Simulation summary

Al (Fm-3m, #225), under (111)[1-10] shear, all other stress components relaxed; r²SCAN (remark: past the first instability in r2SCAN); stored elastic energy under 17.5% shear deformation 51.2 meV per atom; stored elastic energy under 18.6% shear deformation 56.3 meV per atom; stored elastic energy under 21% shear deformation 67.3 meV per atom; stored elastic energy under 24.5% shear deformation 82.1 meV per atom
bare Cu(111) versus amorphous Si3N4 with 4.3 NH2 and 4.3 NH per nm², initial uptake of tetrakis(tert-butoxo)hafnium after the inhibitor pyridine (100 Pa; a full layer wherever it stays), precursor at 10 Pa; transition-state theory on r2SCAN+rVV10 (no better than guessing on published processes) (remark: this method missed its lab check on sticking probabilities; first steps on ideal surfaces, not a film's selectivity; one patch of a glass that a learned potential made; the slab has a lower form; this approach missed its lab check on selectivity; uptake on Cu(111) is rough); log10 of the uptake rate ratio of Cu(111) to Si3N4 at 150 °C -36.1; log10 of the uptake rate ratio of Cu(111) to Si3N4 at 250 °C -29.7
amorphous 2:1:1 indium-gallium-zinc oxide, O atom (bonded to 2 Ga and 1 Zn; to 2 In, 1 Ga and 1 Zn without the defect; 3.60 Å from the defect) at an O vacancy holding one H (charge -1; as H on metal; the missing O was bonded to 2 In and 1 Ga; nearest metals In at 1.9 Å, Ga at 2.1 Å, In at 2.3 Å, Zn at 2.7 Å and Zn at 3.2 Å); r²SCAN (remark: not checked against measurements; a learned potential made the glass; it may ionize in a larger cell; metals trap two of the electrons, and in HSE06 such forms are almost never as stable as charge +1; without the cell's charged background, about 0.2 eV higher per unit of positive charge; with the core hole its sign may differ); initial-state chemical shift of the O 1s binding energy from its mean in the defect-free film 0.42 eV; O 1s binding energy shift without final-state effects, relative to the same atom in the absence of the defect -0.12 eV
elementary step *Al(acac) → *Al + *acac over Ir(111), acac: acetylacetonate; RPBE//rev-vdW-DF2 (remark: DFT didn't follow the whole path); E_TS − E_IS, with the adsorbed reactant as initial state 2.94 eV
CuAl (C2/m), Ru on Al's site, the 2d Al site, cell with β = 125°; r2SCAN + defect scattering theory (remark: not checked against measurements); orientationally averaged specific residual resistivity (dilute limit) 24.5 μΩ cm per at.%; dilute-limit defect resistivity per at.% for current along a 28.7 μΩ cm per at.%; dilute-limit defect resistivity per at.% for current along b 20.4 μΩ cm per at.%; dilute-limit defect resistivity per at.% for current along c 18.6 μΩ cm per at.%
insertion reaction TiCl4 + SiF2 → Ti(SiClF2)Cl3 in the gas phase; PW6B95-D3(BJ) on a saddle from the learned potential OrbMol-v2 (remark: not checked against measurements; DFT didn't confirm this saddle); singlet transition-state energy without ZPE relative to the free reactants -10.0 kJ/mol
gaseous HfI4, name: hafnium tetraiodide; PBE0-D3(BJ)//ωB97X-D3(BJ) (remark: not checked against measurements); vertical IP 9.17 eV; ionization energy (adiabatic) 9.19 eV; adiabatic electron affinity 1.59 eV
Ru2Si (Pnma), Si vacancy; r²SCAN (remark: not checked against measurements; its lowest form is Ru vacancy plus Ru on Si's site); migration volume along b -0.7 Å3; Vineyard attempt frequency along b 250 THz; magnitude of the imaginary frequency at the saddle point along b 2.9 THz
wz-AlN:In (25 at.% of cations) with In in unbroken [0001] columns, no applied stress, Al36In12N48 supercell, polarization reversed uniformly by way of the layered hexagonal phase; r2SCAN+rVV10; volume per cation at the transition state 22.00 Å3; lattice parameter ratio c/a of the transition-state structure 1.307; calculated E_g (at the transition state) 2.1 eV
one He atom on free-standing monolayer h-BN with a six-atom hole (one ring) whose 6 rim atoms each carry one H, in its physisorption well; HSE06-D3(BJ) on r2SCAN+rVV10 geometries; calculated electronic bandgap at the Gamma point (periodic sheet, 72 atoms) 5.67 eV
the gas-phase reaction VH4 + NH3 → VH3(NH2) + H2; PBE0-D3(BJ) (remark: not checked against measurements); reaction enthalpy change, ΔH_rxn (298 K) -133.2 kJ/mol; ΔrS(298 K, 1 bar) -14 J/(mol K)
gas-phase reaction ZnH(OSiMe3) → ZnH + OSiMe3; PBE0-D3(BJ) (remark: not checked against measurements); BDE_298 427.1 kJ/mol; ΔrS(298 K, 1 bar) 148 J/(mol K)
wurtzite-type AlN with magnesium substituted on 4.17% and silicon on 4.17% of the cation sites, no applied stress, one SQS realization with cell contents Al44Mg2Si2N48, uniformly poled (one domain); LDA (remark: not checked against measurements); piezoelectric stress coefficient e33 1.63 C/m²; piezoelectric stress coefficient e31 -0.66 C/m²; piezoelectric stress coefficient e15 -0.36 C/m²; effective e31 of a clamped film -1.16 C/m²
α-Al2O3, migration of the C_{O}–V_{O} pair, path: the lowest for long-range travel, charge 0; HSE (remark: not checked against measurements); migration barrier 2.95 eV
a-InGaZnO4 (cooling rate 270 K/ps), O atom (bonded to 2 Ga and 1 Zn; 2.88 Å from the defect) at interstitial H (charge -1; as a hydroxyl; nearest metals Ga at 2.6 Å, Zn at 2.6 Å, Ga at 2.7 Å, Zn at 2.7 Å and In at 3.0 Å); r²SCAN (remark: not checked against measurements; a learned potential made the glass; it may ionize in a larger cell; metals trap two of the electrons, and in HSE06 such forms are almost never as stable as charge +1; includes a lasting rearrangement of the glass; without the cell's charged background, about 0.2 eV higher per unit of positive charge; with the core hole its sign may differ); initial-state chemical shift of the O 1s binding energy from its mean in the defect-free film 0.18 eV; O 1s binding energy shift without final-state effects, relative to the same atom in the absence of the defect -0.27 eV
gas-phase dissociative electron attachment e⁻ + GeMe3(NEtMe) → GeMe2(NEtMe) + CH3⁻; B2GP-PLYP-D3(BJ)//ωB97X-D3(BJ) (remark: not checked against measurements); thermodynamic threshold (T = 0 K) 3.27 eV
α-SnO, point defect Zn_{i}, under the most favourable growth conditions for the dopant, Δμ_Zn = -0.41 eV relative to the elemental phase; r2SCAN+rVV10 with HSE06 band edges (remark: an unsure finite-size correction; a lower state may be missing; not checked against measurements); formation energy at the VBM for charge state +2 2.46 eV; defect formation energy at mid-gap 2.73 eV
aqueous cleavage of the Si-N bond of Si(SiH3)(NH2)2-NHSiH3 (a cluster model of silicon-rich nitride) by acid hydrolysis with H3O⁺, with 3 extra explicit water molecules and 1 M etchant, via an associative route; r2SCAN-D4/SMD//B3LYP-D4 (remark: this method missed its lab check; in ωB97M-V/SMD it lies below a neighboring minimum, so is no barrier from that side); relative free energy of the second transition structure (H transfer) at 25 °C, with the sum of the isolated reactants set to zero -19.5 kJ/mol; Gibbs free energy change at 25 °C from the isolated reactants to the third transition state (transfer of hydrogen) -10.6 kJ/mol
gas-phase dissociative ionization e⁻ + GeH2(OMe2) → GeH(OMe2) + H⁺ + 2 e⁻; CCSD(T)//ωB97X-D3(BJ) (remark: not checked against measurements); thermodynamic threshold (T = 0 K) 16.63 eV
monoclinic HfO2(-111) hydroxylated to 2.3 bridged and 2.3 terminal OH groups/nm², surface O atom (bonded to 3 Hf, and to Hf of the adsorbate; 1.3 Å below the adsorbate-free surface's top heavy atom) beside intact adsorbed Hf(OMe)4, adsorption density 0.76 nm⁻²; HSE06 ΔSCF on r2SCAN+rVV10 geometries (remark: its lab check passed, but had no case like this; a bond of the surface opens); O 1s XPS binding energy referred to the vacuum level of the surface before adsorption and calibrated to a single measured peak 535.37 eV; ΔE_B(O 1s) relative to the substrate line 0.18 eV
WOCl3⁺ + Cl + 2e⁻ channel in electron ionization of gaseous WOCl4; ωB97M-V//ωB97X-D3(BJ) (remark: not checked against measurements); thermodynamic threshold (T = 0 K) 10.92 eV
aqueous [Fe(C3H11N2)(OH)(H2O)4]³⁺, octahedral, sextet, ligand bound by 1 amine N, protonated at amine N; ligand, in any protonation state: 1,3-diaminopropane; ωB97M-V/SMD//B3LYP-D4 with no outer waters; Wiberg index of the iron–amine nitrogen bond 0.29; WBI of the Fe–O(hydroxide) bond 0.70; minimum iron–water Wiberg bond index 0.15; max. WBI(Fe–OH2) 0.22
short-circuited HfN(111)/Al0.67Sc0.33N(0001)/HfN(111) capacitor with a wurtzite film and N-terminated electrodes, 8 cation layers thick, ordered alloy with minority cations in zigzag chains, rock-salt HfN strained to match the film, abrupt interfaces, single domain; LDA on r2SCAN+rVV10 geometries (remark: not checked against measurements; an electrode reconstructed); electric field in the film perpendicular to the interfaces (positive in the polarisation direction) -4.1 MV/cm
Si (Fd-3m, #227), S solute atom at an Si lattice site, coherent TB on (111),, charge state 0; r2SCAN (VASP) (remark: not checked against measurements); segregation energy at the site closest to the fault plane (negative = bound) 0.023 eV; E_seg at the most stable site near the fault, negative for binding -0.144 eV; change in fault energy per 1% of sites, estimated for a dilute random solid solution -1.3 mJ/m²
(0001)-oriented β-Si3N4 with 6.0 NH2 and 6.0 NH surface species per nm², band of the antisymmetric Si-N stretch of NH bonded to two Si (one mode per cell) at the reacting site before the step N-H* + Hf(NMe2)4 → N-Hf(NMe2)3* + HNMe2, lateral cell size 1.5 nm²; rev-vdW-DF2 (remark: not checked against measurements; less sure, as it couples to atoms that were held); surface-normal component of the infrared intensity per cell 2.4 km/mol
insertion reaction RhH(CO)4 + SiH2 → Rh(SiH3)(CO)4 in the gas phase; PW6B95-D3(BJ)//ωB97X-D3(BJ) (remark: the same calculation in ωB97M-V missed its lab check on activation energies; a lower saddle may exist); enthalpy of the singlet transition state for step 1 of 2 relative to the separated reactants at 298 K -49.7 kJ/mol
amorphous In-Zn oxide (In:Zn = 1:2), Zn atom (bonded to 4 O; 2.52 Å from the defect) (the lower in coupling of 2 such) at interstitial H (charge -1; as a hydroxyl; nearest metals Zn at 2.5 Å, Zn at 2.5 Å, In at 2.5 Å, Zn at 2.6 Å and Zn at 2.8 Å); HSE06 on r2SCAN geometries (remark: such values missed their lab check; a learned potential made the glass; metals trap two of the electrons, and in HSE06 such forms are almost never as stable as charge +1); ⁶⁷Zn C_Q -31.4 MHz
InP (F-43m, #216), compressive loading in the [100] direction, uniaxial stress state; GGA-PBEsol (remark: not checked against measurements); theoretical compressive strength at the first true-stress peak 5.82 GPa; compressive engineering strain at peak stress 22 %
YPd5Al2 (I4/mmm), r2SCAN structure; r2SCAN + SOC; Fermi velocity averaged over the Fermi surface 6.99 ×10⁵ m/s
splitting of chemisorbed MoO2Cl into adsorbed MoOCl and an oxygen adatom on Si-terminated MoSi2(112) with the tetragonal structure; harmonic transition-state theory on optB88-vdW//rev-vdW-DF2 (remark: the same calculation in rev-vdW-DF2 missed its lab check on barriers; the saddle has no imaginary mode on a rigid slab); log10 of the reverse rate constant in s⁻¹ at 300 °C, per site at unit coverages 4.0
a shorted capacitor of polar (Pca21) Hf0.5Zr0.5O2 (001) between Mo(110) electrodes, 8 cation planes thick, ordered alloy, bcc Mo strained to fit the film, abrupt single-domain model, polarization counted from cubic fluorite, with 1 O added for each outermost cation at its top interface, polarized away from the top interface; LDA on r2SCAN+rVV10 geometries (remark: not checked against measurements; includes any change in the interface's reconstruction); uncorrected oxygen incorporation energy at the stoichiometric interface with respect to O2 at 0 K -4.23 eV per O added
wurtzite-type AlN with magnesium substituted on 16.7% and tantalum on 8.33% of the cation sites, (0001) growth plane, -3% biaxial strain, one quasi-random Al36Mg8Ta4N48 simulation cell, free of domain walls; LDA (remark: not checked against measurements); elastic modulus C11 372 GPa; elastic modulus C12 172 GPa; elastic modulus C13 123 GPa; elastic modulus C33 358 GPa; elastic modulus C44 82 GPa